First-principles data

O vacancy near the interface of amorphous HfO<sub>2</sub> on monolayer WSe<sub>2</sub>, 4.2 Å into the amorphous HfO2 from interface 2, at a site bonded to 3 Hf by HSE06+D3(BJ) (remark: one site in one model; one charge is only metastable; a nearby site is lower; a lower state of another sort isn't counted; a lower structure may be missing; this method missed its lab check) => transition level above valence band of monolayer WSe2 (+2/+1) 2.06 eV, transition level below conduction band of monolayer WSe2 (+2/+1) -0.31 eV, transition level above valence band of amorphous HfO2 (+2/+1) 4.36 eV, transition level below conduction band of amorphous HfO2 (+2/+1) 1.19 eV
tetragonal (P42/nmc) HfO2 with Ni on 6.25% of the cation sites and compensating vacancies on 3.12% of the O sites, stress-free, one quasi-random Hf30Ni2O62 cell by r²SCAN+rVV10 (remark: the tetragonal cell is distorted, and is tetragonal only on average) => volume per cation site 32.77 Å³, net spin moment of the cell (from a start with parallel spins) 4 μB